- Ca7Ni13 in P-6m2: DFT-r2SCAN E_f -0.10 eV atom⁻¹
- TeO₃ in Fd3̄m, no. 227: DFT-r2SCAN E_f -0.94 eV atom⁻¹ [measured: TeO3 (R-3c): formation enthalpy -352 kJ/mol]
- Bi₂Se₅ in Pmmn, no. 59: r2SCAN+D4 E_f -0.21 eV atom⁻¹
- AuTaO₄ in I2₁2₁2₁, no. 24: DFT-r2SCAN E_f -1.72 eV atom⁻¹
- AgCuPtS₂ in Pmm2, no. 25: r2SCAN+rVV10 E_f -0.29 eV atom⁻¹
- MgMn₄Ir₂Pt₅ in P4/mmm, no. 123: DFT-r2SCAN E_f -0.48 eV atom⁻¹
- Ni₃AgAs₃ in Pm, no. 6: r2SCAN+rVV10 E_f -0.23 eV atom⁻¹
- Y6B in Pmma: DFT-r2SCAN E_f -0.11 eV atom⁻¹